Calculated properties

Crystal & System & Functional & Remark & Result \\
\hline
the aqueous cleavage of the Si-O bond of Si(SiH3)3-OH (a cluster model of silicon) by HF2⁻ & 3 further explicit waters, etchant at 1 mol/L, associative path & LC-ωPBE-D3(BJ)/SMD//B3LYP-D4 & this method missed its lab check & Gibbs free energy barrier at 25 °C (largest rise from the reactants or any preceding minimum) 61.9 kJ/mol; common logarithm of the transition-state theory (TST) rate per bond per second in 1 molar etchant at 25 °C 1.9 \\
Hf(NMe2)4 adsorbed on a free monolayer of WSe2 & 0.66 intact molecules per nm² & RPBE-D3//r²SCAN+rVV10 & not checked against measurements & E_ads (negative for stable adsorption) -0.89 eV \\